DFT results

At the r2SCAN+D3(BJ) level, C28H14O6 (space group P21/c) shows a shortest distance from C to its first shell of neighbours of 1.081 Å and a longest distance from C to its first shell of neighbours of 1.468 Å.

At the MVS level, RuBi6O12 (space group R-3) shows a density of states within about 0.4 eV of the Fermi level of 0.197 states/eV per atom, a spin polarisation near the Fermi level of 78.12 % and a largest spin moment on one atom of 1.587 μB.

At the PET-MAD-S 1.6 (machine-learned potential) level, CdTl4P4Se (space group R3m) (remark: without LO-TO splitting) shows a top optical phonon of 304 cm⁻¹.

At the r2SCAN level, Zr2Mo2C3N (space group R-3m) shows a volume of 11.6 Å³ per atom.

According to r2SCAN+SOC, La5Pb4 (space group C2/m) has a density of states within about 0.2 eV of the Fermi level of 0.661 states/eV per atom.

According to optB88-vdW, Sr2SiH8 (space group C2/m) has a computed band gap of 2.80 eV.

At the PET-OMat-S (machine-learned potential) level, FeAl5Cd (space group Ama2) shows a volume of 16.1 Å³ per atom.

At the optB88-vdW+SOC level, MnFePtNi5 (space group Amm2) shows a net moment of 1.19 μB per atom.